DFT results

Nb$_2$Co$_3$Zn$_2$(11$\bar{2}$0) surface in R$\bar{3}$m, #166, 10.5 Å thick by DFT-PBEsol → γ$_{surf}$ 2.13 J m⁻²
V2MoFe in Fm-3m, (110) surface, 6.2 Å film by DFT-r2SCAN → γ$_{surf}$ 3.15 J m⁻²
HfSi2C3 in Imm2, (100) surface, 8.0 Å film by DFT-r2SCAN → γ$_{surf}$ 2.09 J m⁻²
Ba$_2$TbNbO$_6$(100) surface in I4/m, #87, 11.9 Å thick by DFT-r2SCAN → γ$_{surf}$ 1.10 J m⁻²
Ta3GeSi5 in C2, (001) surface, 19.8 Å film by DFT-PBEsol → γ$_{surf}$ 2.62 J m⁻²
chalcopyrite CuBSe2 in I-42d, (110) surface, 5.6 Å film by PET-MAD-S 1.6 (machine-learned potential) → γ$_{surf}$ 0.32 J m⁻²
Mg$_3$ZrAu$_2$(110) surface in Pmc2$_1$, #26, 12.1 Å thick by PET-OMAD-S (machine-learned potential) → γ$_{surf}$ 1.36 J m⁻²
La$_8$Al$_2$Ge(001) surface in C2/m, #12, 13.4 Å thick by DFT (LDA) (remark: doubtful: it includes the strain energy of another functional's geometry) → γ$_{surf}$ 1.00 J m⁻²
Ti$_4$CuZn(110) surface in P4/mmm, #123, 10.3 Å thick by DFT (LDA) (remark: doubtful: it includes the strain energy of another functional's geometry) → γ$_{surf}$ 2.21 J m⁻²
LiAlSi$_2$O$_6$(001) surface in C2/c, #15, 4.9 Å thick by SevenNet-l3i5 (machine-learned potential) → γ$_{surf}$ 1.37 J m⁻²
CoNi3Cu2 in P-3m1, (0001) surface, 18.2 Å film by DFT-PBEsol → γ$_{surf}$ 2.43 J m⁻²
BaCuGa$_2$(001) surface in Cmcm, #63, 10.6 Å thick by r2SCAN+D3(BJ)-ATM → γ$_{surf}$ 1.02 J m⁻²
Ti$_2$Pt$_2$InBi(110) surface in I$\bar{4}$2d, #122, 6.6 Å thick by r2SCAN+SOC (remark: doubtful: it includes the strain energy of another functional's geometry) → γ$_{surf}$ 1.57 J m⁻²
ZnInAsTe in R3m, (11-20) surface, 4.3 Å film by PET-OMat-S (machine-learned potential) → γ$_{surf}$ 0.29 J m⁻²
Ca$_3$PdNi(010) surface in P2$_1$/m, #11, 4.2 Å thick by optB88-vdW → γ$_{surf}$ 0.94 J m⁻²
BaAgSF(100) surface in P4/nmm, #129, 8.4 Å thick by DFT-HSE06 → γ$_{surf}$ 0.59 J m⁻²